Simulation summary

Task: estimate the PBEsol+SOC result for IrRb2CsO4 (I-4m2, No. 119).
Answer: net spin moment 0.22 Bohr magnetons per atom

Task: estimate the PBEsol result for PdEu (Cmcm, No. 63).
Answer: net spin moment 3.46 Bohr magnetons per atom

Q: What does r2SCAN give for CrNa3Br6 (P-31c, No. 163) (on the lattice of Na3CrCl6)?
A: The net spin moment is 0.30 Bohr magnetons per atom.

Task: estimate the HSE06+D3(BJ) result for Sn2VS4Se2 (Cm, No. 8) (spins alternating (010) planes).
Answer: net spin moment 0.00 Bohr magnetons per atom

Q: What does BLYP give for Y2Ir2Co (Immm) (at 10 GPa)?
A: The net spin moment is 0.19 Bohr magnetons per atom.

Q: What does PBEsol give for VMoFe (P4/nmm)?
A: The net spin moment is 0.51 Bohr magnetons per atom.

Task: estimate the PBEsol result for NiGdP2 (P4/nmm, No. 129).
Answer: net spin moment 1.76 Bohr magnetons per atom

Q: What does rSCAN give for CuAcTeO6 (P312, No. 149)?
A: The net spin moment is 0.22 Bohr magnetons per atom.